Relaxed structures from a DFT study of interstitial H in amorphous In-Nb oxide (In:Nb = 5:1)

They can include metastable forms and reference structures, such as a clean host or a free molecule. Learned potentials proposed many of the starting structures, and made any amorphous part.

A periodic cell (HIn50Nb10O100, charge +1), relaxed in r2SCAN:
161
Lattice="12.7522 0 0 0 12.7522 0 0 0 12.7522" pbc="T T T"
O 0.871 6.841 0.02
In 10.421 11.34 0.027
In 4.468 0.832 0.067
O 12.425 12.009 0.182
In 11.815 3.011 0.347
O 3.669 8.734 0.349
In 2.025 10.188 0.312
O 0.866 1.88 0.418
O 3.661 2.681 0.535
In 7.625 2.163 0.551
O 4.45 5.684 0.745
O 7.288 0.095 1.04
Nb 12.266 8.235 0.976
In 2.685 6.861 1.099
O 11.052 9.628 1.328
O 2.423 11.908 1.346
O 6.431 10.007 1.385
O 8.701 4.53 1.501
O 7.036 7.244 1.518
In 6.565 5.15 1.571
In 0.528 0.321 1.765
O 11.165 1.523 1.838
O 1.212 8.904 1.783
O 4.645 0.24 2.048
O 6.358 2.877 1.979
O 9.596 12.009 1.989
In 3.908 3.956 2.073
O 11.526 4.313 2.065
In 4.863 8.883 2.094
Nb 7.677 11.291 2.09
O 2.176 5.148 2.315
O 12.148 7.085 2.396
Nb 9.884 4.736 2.98
O 9.677 6.609 3.03
O 8.682 9.782 3.001
O 3.313 7.735 3.053
In 0.338 5.263 3.217
Nb 3.289 12.019 3.172
O 12.013 12.133 3.161
O 5.381 5.124 3.309
In 7.995 7.868 3.309
In 10.683 10.463 3.277
O 1.763 0.765 3.424
Nb 10.421 0.851 3.411
In 5.871 1.265 3.384
O 4.352 10.444 3.43
O 8.523 1.304 3.747
O 6.953 11.876 3.744
O 4.037 2.749 3.764
O 10.203 2.915 3.936
O 6.012 8.28 3.868
O 1.823 10.921 3.863
In 1.414 8.759 3.956
H 2.782 5.11 4.174
In 4.624 6.751 4.443
O 11.938 9.235 4.372
O 8.398 4.545 4.472
O 4.234 0.204 4.576
O 11.261 5.211 4.558
O 9.948 11.962 4.638
O 0.742 6.777 4.699
In 11.132 7.316 4.66
O 0.974 3.746 4.813
In 2.361 2.161 4.895
In 0.484 12.24 4.876
O 11.686 1.203 4.964
O 3.212 5.235 5.047
O 6.586 2.286 5.081
Nb 8.576 2.714 5.193
In 5.322 9.768 5.209
In 5.086 3.766 5.297
O 8.73 7.58 5.274
In 11.84 3.336 5.606
In 8.137 11.784 5.65
O 5.761 5.587 6.015
O 1.517 9.276 5.962
O 1.912 0.442 6.117
O 4.313 8.055 6.124
In 7.886 5.835 6.239
In 1.524 5.584 6.314
O 7.058 10.087 6.369
O 8.665 0.901 6.463
O 10.053 2.928 6.536
O 3.744 2.586 6.569
In 4.045 0.258 6.686
O 11.008 8.041 6.689
O 4.32 10.84 6.685
O 12.293 11.677 6.701
O 7.678 3.622 6.889
In 12.466 9.56 6.914
In 10.77 0.485 6.964
In 8.816 8.736 7.068
O 6.124 12.738 7.105
O 9.47 10.796 7.216
O 12.554 4.575 7.27
In 2.979 9.42 7.408
O 9.602 5.792 7.485
O 7.105 7.348 7.65
O 12.501 1.558 7.673
In 4.965 6.655 7.702
O 0.908 7.049 7.717
In 7.076 1.671 7.752
In 11.573 6.423 7.928
O 3.018 5.326 7.985
In 1.074 12.656 8.042
In 6.146 10.911 8.158
In 9.22 3.968 8.379
O 1.428 10.392 8.443
O 3.122 0.229 8.56
In 3.565 3.291 8.669
O 3.56 7.918 8.75
O 5.529 2.583 8.753
In 12.707 3.227 8.937
O 11.805 9.336 8.956
O 10.25 0.274 9.065
O 8.851 8.746 9.219
In 9.521 10.995 9.309
Nb 2.023 6.727 9.38
O 4.66 10.269 9.391
O 8.249 2.179 9.458
O 10.738 3.203 9.517
O 5.677 5.786 9.468
O 7.513 11.536 9.614
O 1.765 2.651 9.662
In 7.45 6.958 9.721
O 0.825 5.324 9.948
O 8.157 4.883 9.966
O 11.311 6.49 9.973
O 1.103 8.146 10.049
O 0.302 11.982 9.969
Nb 0.317 10.024 10.186
In 3.63 11.943 10.259
In 6.455 3.32 10.446
Nb 9.891 1.555 10.495
In 10.322 8.234 10.633
O 4.104 3.837 10.715
In 4.086 8.805 10.841
O 10.754 10.332 10.921
O 3.161 6.79 11.027
O 2.472 10.325 11.014
O 5.982 7.925 11.247
O 11.634 1.719 11.306
In 4.901 5.703 11.433
In 0.606 0.501 11.543
O 2.737 0.719 11.472
O 9.263 0.095 11.579
Nb 12.477 5.822 11.555
O 8.643 7.176 11.565
In 7.162 12.131 11.61
O 6.324 1.583 11.733
In 2.364 3.031 11.725
O 5.096 11.851 11.785
In 8.925 4.992 11.938
O 9.136 2.763 12.044
O 0.24 9.515 12.05
O 10.985 4.759 12.128
O 0.674 4.262 12.198
O 6.748 4.639 12.228
O 11.279 7.366 12.33
O 8.354 10.487 12.64
In 7.417 8.584 12.657

A periodic cell (HIn50Nb10O100, charge +1), relaxed in HSE06:
161
Lattice="12.7522 0 0 0 12.7522 0 0 0 12.7522" pbc="T T T"
O 0.893 6.847 0.021
In 4.48 0.86 0.054
O 12.387 12.011 0.193
In 2.002 10.171 0.312
O 0.836 1.868 0.435
In 11.811 3.016 0.352
O 3.649 8.729 0.388
In 7.639 2.111 0.534
O 3.64 2.687 0.541
O 4.423 5.681 0.733
O 7.278 0.066 1.028
Nb 12.281 8.231 0.961
In 2.694 6.878 1.128
O 11.07 9.614 1.293
O 6.425 9.975 1.421
O 2.38 11.858 1.401
O 8.715 4.524 1.521
O 7.103 7.19 1.528
In 6.569 5.128 1.56
In 0.523 0.306 1.767
O 1.177 8.927 1.806
O 11.14 1.527 1.855
O 4.598 0.244 2.043
O 6.39 2.848 1.959
O 9.593 11.984 1.964
In 3.879 3.977 2.062
O 11.518 4.316 2.071
In 4.803 8.958 2.131
Nb 7.682 11.275 2.072
O 2.167 5.171 2.333
O 12.129 7.101 2.372
Nb 9.877 4.719 2.983
O 8.692 9.761 2.981
O 9.675 6.577 3.078
O 3.289 7.765 3.079
In 0.325 5.283 3.205
In 10.682 10.463 3.217
Nb 3.266 12.033 3.191
O 12.028 12.135 3.169
O 5.37 5.124 3.279
In 7.984 7.866 3.308
O 1.76 0.766 3.436
Nb 10.457 0.846 3.426
In 5.821 1.284 3.362
O 4.348 10.489 3.48
O 4.026 2.771 3.749
O 6.994 11.862 3.718
O 8.578 1.262 3.805
O 10.2 2.912 3.94
O 5.993 8.295 3.854
O 1.832 10.926 3.93
In 1.376 8.778 4.002
H 2.776 5.132 4.164
In 4.63 6.75 4.419
O 11.852 9.236 4.404
O 8.424 4.501 4.491
O 11.28 5.198 4.55
O 4.215 0.23 4.578
O 9.993 11.936 4.606
O 0.724 6.79 4.686
In 11.109 7.287 4.66
O 0.981 3.753 4.828
O 11.71 1.226 4.946
In 2.371 2.171 4.901
In 0.486 12.277 4.892
O 6.6 2.301 5.024
O 3.206 5.257 5.032
Nb 8.583 2.674 5.189
In 5.323 9.758 5.235
In 5.085 3.759 5.287
O 8.668 7.546 5.275
In 11.83 3.366 5.588
In 8.224 11.73 5.614
O 5.765 5.57 6.001
O 1.335 9.308 6.025
O 1.915 0.464 6.129
O 4.29 8.048 6.087
In 7.89 5.787 6.238
In 1.519 5.558 6.291
O 7.057 10.132 6.38
O 8.643 0.835 6.486
O 10.085 2.822 6.539
O 3.751 2.609 6.557
In 4.023 0.244 6.693
O 10.964 7.969 6.686
O 4.295 10.814 6.699
O 12.278 11.761 6.711
In 12.179 9.668 6.77
O 7.718 3.563 6.879
In 10.79 0.626 7.013
In 8.765 8.662 7.074
O 6.048 0.022 7.197
O 9.563 10.639 7.171
O 12.547 4.56 7.27
In 2.899 9.396 7.342
O 9.628 5.715 7.454
O 7.103 7.301 7.643
O 12.548 1.57 7.715
In 4.972 6.656 7.686
O 0.926 6.97 7.707
In 7.079 1.658 7.779
In 11.583 6.406 7.939
O 3.045 5.327 7.982
In 1.104 12.683 8.068
In 6.131 10.934 8.166
In 9.221 3.94 8.396
O 1.639 10.53 8.55
O 3.143 0.308 8.584
O 5.571 2.672 8.74
In 3.592 3.3 8.67
O 3.575 7.941 8.688
In 12.717 3.241 8.94
O 11.893 9.5 8.889
O 10.238 0.261 9.072
O 8.869 8.646 9.202
Nb 2.062 6.728 9.334
In 9.547 10.954 9.25
O 8.265 2.168 9.464
O 10.749 3.168 9.504
O 5.673 5.832 9.477
O 4.73 10.301 9.463
O 7.555 11.495 9.591
O 1.781 2.723 9.66
In 7.449 6.952 9.737
O 1.191 8.194 9.936
O 8.161 4.878 9.966
O 0.85 5.38 9.988
O 11.36 6.543 9.977
O 0.313 12.005 9.985
Nb 0.447 10.044 10.102
In 3.618 11.95 10.248
Nb 9.887 1.534 10.504
In 6.459 3.332 10.468
O 4.116 3.844 10.724
In 10.303 8.219 10.679
In 4.103 8.812 10.823
O 10.611 10.285 10.919
O 3.187 6.824 10.974
O 2.538 10.328 11.063
O 11.603 1.707 11.328
O 5.981 7.932 11.274
In 4.89 5.714 11.431
O 2.714 0.721 11.488
O 9.236 0.107 11.582
In 0.581 0.492 11.57
Nb 12.5 5.822 11.567
O 8.637 7.161 11.586
In 7.164 12.083 11.585
O 6.322 1.609 11.731
In 2.367 3.03 11.715
O 5.106 11.915 11.763
In 8.932 4.982 11.936
O 9.126 2.764 12.04
O 0.258 9.524 11.966
O 10.997 4.757 12.1
O 0.674 4.257 12.203
O 6.752 4.669 12.226
O 11.303 7.34 12.339
In 7.401 8.554 12.692
O 8.309 10.474 12.667
In 10.397 11.32 12.75

A periodic cell (HIn50Nb10O100, charge -1), relaxed in r2SCAN:
161
Lattice="12.7522 0 0 0 12.7522 0 0 0 12.7522" pbc="T T T"
In 4.553 0.866 0.051
O 12.482 12.087 0.116
In 2.053 10.21 0.298
In 11.882 3.082 0.415
O 3.715 8.756 0.364
O 0.922 1.943 0.492
In 7.688 2.114 0.531
O 3.802 2.769 0.521
O 4.485 5.649 0.677
O 7.309 0.093 1.046
In 2.758 6.866 0.952
Nb 12.323 8.281 0.98
O 11.084 9.677 1.248
O 8.741 4.602 1.431
O 6.435 10.003 1.405
O 2.431 11.875 1.414
In 6.534 5.127 1.516
O 6.993 7.254 1.511
In 0.604 0.32 1.742
O 11.173 1.547 1.812
O 1.181 9.04 1.819
O 4.669 0.233 2.031
O 6.502 2.884 1.983
O 2.097 5.16 2.046
O 9.635 12.024 1.958
In 3.821 4.017 2.139
O 11.564 4.39 2.058
In 4.9 8.809 2.119
Nb 7.699 11.284 2.066
O 12.18 7.155 2.415
Nb 9.903 4.776 2.945
O 9.688 6.649 3.011
O 3.261 7.713 3.018
O 8.711 9.75 2.958
O 12.078 12.133 3.124
In 0.451 5.309 3.227
In 10.705 10.477 3.19
Nb 3.342 11.981 3.187
O 5.356 5.135 3.267
In 7.965 7.854 3.316
Nb 10.459 0.849 3.375
In 5.855 1.316 3.354
O 4.387 10.396 3.431
O 1.822 0.767 3.465
O 8.57 1.272 3.746
O 4.089 2.712 3.723
O 7.008 11.841 3.737
O 10.203 2.939 3.87
O 5.974 8.188 3.908
In 1.427 8.766 4.037
O 1.891 10.907 3.982
O 8.433 4.562 4.433
O 11.884 9.278 4.401
O 4.328 0.146 4.546
O 11.286 5.222 4.49
In 4.443 6.673 4.47
In 11.177 7.301 4.627
O 10.013 11.936 4.594
O 0.978 3.698 4.72
O 0.778 6.779 4.728
O 11.715 1.236 4.883
In 0.539 12.319 4.862
In 2.458 2.201 4.969
O 6.639 2.326 5.033
Nb 8.593 2.725 5.134
In 5.341 9.711 5.23
In 5.097 3.822 5.291
O 3.338 5.097 5.251
O 8.721 7.567 5.262
In 11.846 3.359 5.531
In 8.216 11.758 5.597
O 5.848 5.644 6.004
O 2 0.435 6.149
O 4.226 8.079 6.11
O 1.297 9.315 6.085
In 7.905 5.831 6.247
In 1.599 5.286 6.318
O 8.689 0.864 6.441
O 7.117 10.097 6.358
O 4.054 2.371 6.486
O 10.086 2.877 6.488
In 4.112 0.189 6.654
O 11.003 7.999 6.656
In 12.092 9.778 6.695
O 4.335 10.808 6.695
O 12.309 11.841 6.685
O 7.751 3.629 6.86
In 10.801 0.659 6.965
In 8.81 8.666 7.071
O 9.678 10.637 7.121
O 6.173 12.725 7.117
O 12.324 4.667 7.167
In 2.885 9.431 7.377
O 12.561 1.657 7.548
O 9.601 5.839 7.489
In 7.061 1.72 7.668
In 4.997 6.695 7.715
O 1.138 6.816 7.705
O 7.09 7.408 7.684
O 1.991 3.736 7.763
In 11.636 6.484 7.914
In 1.109 0.044 8.068
H 3.416 5.72 8.094
In 6.213 10.904 8.155
In 9.368 3.976 8.336
O 3.231 0.567 8.622
O 1.757 10.724 8.584
In 3.566 2.787 8.679
In 0.179 3.338 8.789
O 3.648 8.075 8.802
O 11.977 9.533 8.832
O 5.645 2.634 8.859
O 10.336 0.263 9.044
O 8.96 8.708 9.203
In 9.641 10.972 9.219
O 8.349 2.182 9.313
Nb 2.115 6.787 9.38
O 4.747 10.415 9.433
O 10.881 3.113 9.453
O 5.742 5.827 9.521
O 7.642 11.49 9.552
In 7.474 7.012 9.76
O 8.296 4.929 9.933
O 1.228 8.249 9.911
O 0.913 5.389 10.037
O 11.417 6.611 9.956
O 0.248 12.066 9.952
Nb 0.451 10.143 10.118
O 1.242 2.254 10.183
In 3.647 11.995 10.252
In 6.82 3.287 10.433
Nb 9.963 1.585 10.451
O 3.731 3.831 10.547
In 10.358 8.265 10.705
In 4.194 8.866 10.828
O 10.75 10.338 10.892
O 2.558 10.345 11.05
O 3.255 6.835 11.066
O 6.14 8.179 11.138
In 4.808 5.45 11.342
O 9.244 0.124 11.545
In 0.61 0.668 11.466
In 7.217 12.1 11.546
O 2.809 0.633 11.592
O 11.46 1.719 11.564
Nb 12.515 5.859 11.577
O 8.678 7.205 11.608
O 6.376 1.591 11.707
O 5.178 11.868 11.778
O 8.97 2.837 11.854
In 2.306 3.053 11.861
In 8.961 5.06 11.956
O 0.276 9.563 11.959
O 11.01 4.749 12.054
O 6.743 4.659 12.161
O 0.7 4.388 12.349
O 11.291 7.352 12.378
O 0.912 6.987 12.718
In 7.445 8.627 12.68
O 8.393 10.519 12.675
In 10.468 11.42 12.72

A periodic cell (HIn50Nb10O100, charge -1), relaxed in HSE06:
161
Lattice="12.7522 0 0 0 12.7522 0 0 0 12.7522" pbc="T T T"
In 4.533 0.892 0.033
O 12.434 12.115 0.102
In 2.076 10.188 0.273
In 11.854 3.091 0.42
O 3.722 8.752 0.382
O 0.878 1.938 0.498
In 7.705 2.054 0.538
O 3.748 2.773 0.545
O 4.444 5.669 0.652
In 2.745 6.91 0.999
Nb 12.342 8.272 0.965
O 7.299 0.078 1.126
O 11.148 9.687 1.227
O 6.444 9.977 1.425
O 2.408 11.833 1.428
O 8.756 4.622 1.451
In 6.531 5.137 1.494
O 7.068 7.218 1.504
In 0.599 0.301 1.72
O 11.108 1.553 1.819
O 1.203 9.007 1.79
O 6.516 2.907 1.941
O 4.619 0.262 2.018
O 9.637 12.004 1.972
In 3.793 4.078 2.111
O 11.546 4.37 2.081
O 2.08 5.211 2.076
In 4.864 8.877 2.142
Nb 7.716 11.245 2.085
O 12.162 7.15 2.368
O 8.777 9.691 2.873
Nb 9.887 4.759 2.962
O 9.703 6.618 3.084
O 3.262 7.751 3.053
O 12.081 12.148 3.11
O 5.335 5.167 3.232
In 0.426 5.299 3.23
In 10.733 10.459 3.167
Nb 3.314 11.996 3.188
In 5.73 1.442 3.298
In 7.981 7.848 3.309
O 1.809 0.76 3.449
Nb 10.468 0.829 3.378
O 4.378 10.447 3.449
O 4.038 2.787 3.708
O 8.596 1.189 3.833
O 7.062 11.637 3.786
O 10.158 2.914 3.861
O 5.984 8.223 3.873
In 1.419 8.771 4.046
O 1.883 10.916 3.989
O 11.894 9.263 4.391
O 4.298 0.2 4.519
O 8.452 4.528 4.46
O 11.298 5.193 4.494
In 4.47 6.703 4.469
In 11.222 7.281 4.634
O 10.072 11.894 4.592
O 0.98 3.691 4.75
O 0.743 6.786 4.7
O 11.716 1.241 4.871
In 2.444 2.183 4.945
In 0.52 12.323 4.856
O 6.623 2.369 4.956
Nb 8.579 2.68 5.134
In 5.405 9.751 5.213
In 5.071 3.844 5.301
O 3.35 5.157 5.281
O 8.676 7.575 5.277
In 11.822 3.356 5.52
In 8.294 11.718 5.585
O 5.868 5.634 6.002
O 1.989 0.438 6.13
O 4.301 8.11 6.093
O 1.3 9.295 6.095
In 7.92 5.814 6.236
In 1.607 5.239 6.335
O 7.132 10.131 6.403
O 8.668 0.811 6.481
O 4.029 2.392 6.465
O 10.082 2.817 6.478
In 4.094 0.208 6.641
O 4.347 10.836 6.643
O 11.028 7.969 6.657
In 12.093 9.764 6.706
O 12.309 11.828 6.671
O 7.756 3.567 6.856
In 10.798 0.659 6.992
In 8.803 8.647 7.076
O 9.704 10.594 7.132
O 6.096 0.031 7.211
O 12.323 4.622 7.176
In 2.927 9.451 7.329
O 9.618 5.774 7.456
O 12.564 1.611 7.577
In 7.062 1.719 7.717
In 5.024 6.715 7.704
O 1.134 6.758 7.698
O 7.115 7.37 7.69
O 1.994 3.737 7.818
In 11.631 6.439 7.91
In 1.122 0.023 8.05
H 3.435 5.734 8.097
In 6.219 10.947 8.16
In 9.351 3.949 8.34
O 3.216 0.594 8.62
O 1.819 10.74 8.559
In 3.588 2.799 8.688
O 3.66 8.091 8.744
In 0.165 3.295 8.784
O 5.658 2.688 8.885
O 12.003 9.607 8.853
O 10.325 0.249 9.075
O 8.978 8.66 9.182
In 9.633 10.948 9.217
O 8.341 2.168 9.345
Nb 2.134 6.795 9.346
O 10.858 3.078 9.44
O 4.751 10.449 9.411
O 5.727 5.884 9.538
O 7.647 11.47 9.568
In 7.474 7.013 9.773
O 1.276 8.277 9.825
O 8.291 4.919 9.933
O 11.442 6.615 9.947
O 0.315 12.062 9.953
O 0.951 5.443 10.084
Nb 0.545 10.149 10.075
O 1.183 2.284 10.241
In 3.646 12.012 10.245
Nb 9.946 1.569 10.461
In 6.838 3.28 10.479
O 3.709 3.817 10.57
In 10.36 8.251 10.697
In 4.228 8.867 10.768
O 10.614 10.311 10.926
O 3.286 6.873 10.993
O 2.616 10.329 11.041
O 6.177 8.253 11.122
In 4.776 5.444 11.325
In 0.578 0.675 11.465
O 9.2 0.152 11.577
O 2.79 0.623 11.594
O 11.416 1.728 11.574
Nb 12.529 5.867 11.581
O 8.684 7.2 11.606
In 7.213 12.061 11.561
O 6.361 1.604 11.743
O 5.181 11.91 11.759
O 8.939 2.847 11.865
In 2.27 3.067 11.877
O 0.31 9.603 11.89
O 11.012 4.767 12.047
In 8.963 5.06 11.954
O 6.727 4.699 12.149
O 0.678 4.402 12.378
O 11.325 7.363 12.355
O 0.933 7.002 12.696
In 7.452 8.613 12.698
O 8.361 10.527 12.711
In 10.442 11.413 12.721

A periodic cell (HIn50Nb10O100, charge +1), relaxed in r2SCAN:
161
Lattice="12.7522 0 0 0 12.7522 0 0 0 12.7522" pbc="T T T"
In 10.378 11.379 0
In 4.511 0.903 0.08
O 12.385 12.055 0.18
O 0.873 1.916 0.437
In 11.834 3.035 0.359
O 3.613 8.615 0.423
In 2.015 10.138 0.363
In 7.694 2.113 0.548
In 2.705 6.665 0.466
O 3.648 2.731 0.672
O 4.503 5.61 0.686
O 7.248 0.086 1.049
Nb 12.235 8.274 0.979
O 10.984 9.649 1.254
O 6.334 9.963 1.397
O 2.371 11.865 1.402
O 8.713 4.549 1.468
O 6.906 7.237 1.521
In 6.54 5.075 1.559
In 0.523 0.321 1.769
O 11.139 1.525 1.823
O 1.075 9.021 1.874
O 4.618 0.217 2.046
O 6.46 2.853 1.987
Nb 7.595 11.257 2.047
O 9.552 12.008 1.975
O 11.543 4.338 2.051
In 4.854 8.688 2.104
In 3.787 4.077 2.205
O 2.175 5.461 2.168
O 12.059 7.132 2.39
O 8.629 9.742 2.944
Nb 9.874 4.719 2.961
O 9.612 6.588 3.013
H 2.736 6.876 2.958
In 0.357 5.34 3.162
In 10.617 10.47 3.198
Nb 3.297 11.951 3.172
O 12.007 12.116 3.158
O 5.352 5.144 3.286
O 3.187 7.7 3.29
In 7.928 7.84 3.294
O 1.756 0.743 3.44
Nb 10.423 0.831 3.4
In 5.8 1.313 3.366
O 4.289 10.322 3.385
O 6.912 11.81 3.734
O 8.523 1.224 3.828
O 4.039 2.727 3.776
O 10.157 2.899 3.893
O 5.941 8.198 3.914
O 1.826 10.914 3.986
In 1.24 8.844 4.079
O 11.769 9.26 4.428
O 8.404 4.52 4.469
O 11.246 5.215 4.516
O 4.242 0.137 4.563
In 4.598 6.644 4.589
O 9.969 11.926 4.621
O 0.954 3.752 4.683
O 0.697 6.815 4.677
In 11.019 7.296 4.658
O 11.704 1.23 4.918
In 2.346 2.166 4.893
In 0.478 12.286 4.892
O 6.565 2.305 5.064
Nb 8.544 2.686 5.184
O 3.318 5.135 5.224
O 8.708 7.553 5.247
In 5.3 9.755 5.205
In 5.001 3.741 5.411
In 11.837 3.373 5.538
In 8.143 11.786 5.566
O 1.935 0.433 6.14
O 5.844 5.539 6.062
O 1.209 9.354 6.122
In 1.578 5.516 6.176
In 7.925 5.787 6.235
O 4.274 8.05 6.175
O 7.094 10.094 6.35
O 8.684 0.832 6.503
O 10.099 2.853 6.52
O 3.709 2.506 6.608
In 4.043 0.215 6.674
O 10.946 7.961 6.703
O 4.282 10.785 6.702
In 11.98 9.774 6.771
O 12.288 11.838 6.752
O 7.721 3.54 6.897
In 10.816 0.68 7.001
O 6.122 12.707 7.039
In 8.756 8.669 7.07
O 12.597 4.58 7.202
O 9.696 10.595 7.157
O 9.662 5.719 7.429
In 2.867 9.331 7.353
O 7.116 7.313 7.644
O 12.6 1.655 7.656
In 4.987 6.587 7.73
O 1.025 6.925 7.665
In 7.121 1.573 7.79
In 11.629 6.408 7.901
In 6.141 10.902 8.125
In 1.135 12.738 8.088
O 3.114 5.243 8.186
In 9.247 3.938 8.372
O 3.225 0.454 8.62
O 1.815 10.604 8.622
O 5.597 2.555 8.741
In 3.563 3.004 8.765
O 3.628 7.886 8.782
In 12.749 3.297 8.933
O 11.942 9.499 8.918
O 10.293 0.292 9.068
O 8.834 8.706 9.213
In 9.556 11.004 9.23
Nb 2.072 6.594 9.272
O 8.289 2.18 9.467
O 10.778 3.199 9.503
O 5.767 5.714 9.458
O 4.776 10.317 9.477
O 7.563 11.626 9.501
In 7.49 6.951 9.722
O 1.708 2.617 9.792
O 0.757 5.324 9.929
O 11.336 6.599 9.939
O 1.286 8.171 9.924
O 8.24 4.899 9.96
O 0.354 12.017 9.972
Nb 0.547 10.015 10.095
In 3.637 11.952 10.254
In 6.533 3.293 10.425
Nb 9.934 1.566 10.512
In 10.289 8.29 10.68
O 4.138 3.721 10.751
In 4.102 8.783 10.774
O 10.549 10.343 10.929
O 3.167 6.68 11.086
O 2.609 10.302 11.129
O 5.954 7.883 11.237
O 11.65 1.745 11.339
In 4.977 5.612 11.372
In 0.627 0.517 11.549
O 2.764 0.722 11.53
Nb 12.413 5.861 11.529
In 7.157 12.132 11.542
O 9.231 0.137 11.588
O 8.612 7.187 11.6
O 6.366 1.599 11.736
In 2.37 3.043 11.824
O 5.114 11.923 11.782
O 9.174 2.78 12.044
In 8.924 5.008 11.956
O 0.255 9.571 11.958
O 10.989 4.748 12.083
O 6.785 4.608 12.207
O 0.737 4.397 12.272
O 11.211 7.362 12.343
O 0.776 6.989 12.677
In 7.357 8.587 12.659
O 8.254 10.513 12.659

A periodic cell (HIn50Nb10O100, charge +1), relaxed in HSE06:
161
Lattice="12.7522 0 0 0 12.7522 0 0 0 12.7522" pbc="T T T"
In 10.355 11.381 0.016
In 4.488 0.928 0.073
O 12.343 12.077 0.173
In 2.047 10.13 0.345
O 0.818 1.895 0.425
In 11.793 3.033 0.357
In 2.724 6.712 0.429
O 3.624 8.624 0.472
In 7.721 2.062 0.609
O 4.468 5.588 0.607
O 3.588 2.731 0.719
Nb 12.263 8.293 0.927
O 11.043 9.666 1.227
O 7.235 0.104 1.254
O 6.34 9.972 1.44
O 2.352 11.838 1.427
O 8.699 4.571 1.471
In 6.509 5.119 1.505
O 6.952 7.236 1.493
In 0.517 0.307 1.752
O 11.072 1.522 1.822
O 1.087 9.013 1.852
O 6.45 2.923 1.952
O 9.558 11.999 2.013
O 4.564 0.278 2.052
O 11.503 4.314 2.052
In 4.827 8.754 2.138
Nb 7.608 11.219 2.117
In 3.747 4.153 2.177
O 2.157 5.53 2.156
O 12.038 7.136 2.296
O 8.72 9.674 2.837
Nb 9.836 4.703 2.963
O 9.61 6.557 3.048
H 2.731 6.94 2.974
In 0.308 5.369 3.07
O 12.011 12.135 3.143
O 5.29 5.248 3.212
In 10.66 10.45 3.177
Nb 3.262 11.981 3.183
In 5.631 1.512 3.319
O 3.175 7.742 3.345
In 7.944 7.837 3.27
O 1.733 0.767 3.433
Nb 10.411 0.801 3.391
O 4.263 10.389 3.382
O 3.975 2.871 3.816
O 8.524 1.131 3.914
O 10.086 2.866 3.856
O 5.965 8.243 3.879
O 6.943 11.455 3.882
O 1.81 10.948 4.013
In 1.232 8.867 4.065
O 11.782 9.231 4.411
O 4.206 0.226 4.538
O 8.418 4.49 4.487
O 11.243 5.195 4.487
In 4.624 6.697 4.601
O 0.638 6.816 4.605
O 10.033 11.886 4.622
O 0.952 3.766 4.677
In 11.018 7.283 4.666
O 11.69 1.242 4.893
In 2.328 2.166 4.904
In 0.452 12.321 4.889
O 6.534 2.367 5.012
In 5.443 9.874 5.14
Nb 8.522 2.639 5.177
O 8.724 7.571 5.244
O 3.356 5.252 5.406
In 11.802 3.372 5.493
In 4.959 3.778 5.509
In 8.258 11.714 5.612
O 5.891 5.551 6.042
O 1.919 0.45 6.144
In 1.481 5.518 6.059
O 1.244 9.27 6.122
In 7.968 5.779 6.212
O 4.424 8.122 6.165
O 7.132 10.104 6.45
O 8.668 0.785 6.543
O 10.086 2.805 6.481
O 3.7 2.506 6.641
O 4.31 10.826 6.603
In 4.021 0.21 6.661
O 10.993 7.941 6.715
O 12.289 11.814 6.73
In 12.043 9.745 6.806
O 7.728 3.487 6.897
In 10.808 0.666 7.015
O 6.055 0.008 7.133
In 8.778 8.652 7.083
O 12.576 4.532 7.185
O 9.715 10.578 7.17
In 2.953 9.361 7.291
O 9.707 5.651 7.374
O 12.579 1.595 7.675
In 5.065 6.65 7.698
O 1.046 6.819 7.652
O 7.191 7.26 7.651
In 7.101 1.594 7.803
In 11.636 6.366 7.903
In 6.154 10.944 8.145
In 1.128 12.704 8.088
In 9.246 3.922 8.365
O 3.185 5.199 8.351
O 3.225 0.492 8.63
O 1.857 10.605 8.558
O 3.629 7.874 8.707
O 5.632 2.6 8.829
In 3.56 2.847 8.844
In 12.727 3.253 8.905
O 11.949 9.573 8.957
O 10.287 0.269 9.106
Nb 2.133 6.508 9.211
O 8.871 8.668 9.196
In 9.557 10.971 9.236
O 4.714 10.358 9.389
O 8.303 2.148 9.464
O 10.765 3.159 9.484
O 5.746 5.831 9.48
O 7.57 11.579 9.549
O 1.642 2.586 9.824
In 7.481 6.983 9.763
O 1.34 8.191 9.843
O 8.236 4.889 9.946
O 11.355 6.586 9.924
O 0.79 5.348 9.967
O 0.456 11.99 9.976
Nb 0.662 9.938 10.054
In 3.619 11.963 10.261
Nb 9.92 1.536 10.518
In 6.668 3.23 10.489
In 10.302 8.273 10.667
In 4.144 8.773 10.673
O 4.039 3.626 10.792
O 3.201 6.732 11.049
O 10.401 10.309 10.982
O 2.677 10.271 11.125
O 6.042 8.087 11.162
In 4.883 5.47 11.298
O 11.601 1.733 11.356
In 0.586 0.5 11.53
Nb 12.416 5.855 11.523
O 9.195 0.165 11.634
O 2.742 0.705 11.556
O 8.621 7.189 11.61
In 7.152 12.107 11.569
O 6.387 1.575 11.811
O 5.115 11.963 11.764
In 2.294 3.016 11.868
In 8.917 5.02 11.949
O 0.303 9.589 11.926
O 9.106 2.79 12.031
O 10.975 4.757 12.066
O 6.76 4.635 12.162
O 0.686 4.38 12.295
O 11.247 7.37 12.305
O 0.795 6.978 12.634
In 7.37 8.616 12.67
O 8.219 10.566 12.739
